First-principles data

[BEEF-vdW] FeGa2Al6 in P-62m, #189, ferromagnetic alignment: magnetic moment per atom = 0.04 Bohr magnetons per atom
[PBEsol+U] AmOCl (americium(III) oxychloride), sheet: magnetic moment per atom = 2.00 Bohr magnetons per atom
[optB86b-vdW] PuRu2Si2 in Fmmm, #69, +1.2% (001) biaxial strain (remark: not the ground state): magnetic moment per atom = 0.00 Bohr magnetons per atom
[DFT-HSE06] CrRuP in Pnma, #62, +1.6% (001) biaxial strain: magnetic moment per atom = 0.00 Bohr magnetons per atom
[DFT (LDA)] Mn2SbBi in R-3m, #166, lattice fixed to that of Sc2SbBi: magnetic moment per atom = 1.98 Bohr magnetons per atom
[DFT (LDA)] TiCrSb in Pnma: magnetic moment per atom = 0.00 Bohr magnetons per atom
[OFR2] VIrSi in P-62m, #189: magnetic moment per atom = 0.53 Bohr magnetons per atom
[DFT-r2SCAN] V4Mo3Co in P4/mmm: magnetic moment per atom = 0.18 Bohr magnetons per atom
[DFT-r2SCAN] NaVS2 in R3m, +1% uniaxial strain along [11-20] (remark: not the ground state): magnetic moment per atom = 0.50 Bohr magnetons per atom
[DFT (LDA)] C4H12F2CuN20 in P4nc, #104: magnetic moment per atom = 0.03 Bohr magnetons per atom
[vdW-DF-C09] paramontroseite VO2 in Pnma, +2% uniaxial strain along [001]: magnetic moment per atom = 0.33 Bohr magnetons per atom
[MVS] NbMn2Ga in Fm-3m, #225, collinear AFM, moments changing sign from one (111) plane to the next: magnetic moment per atom = 0.00 Bohr magnetons per atom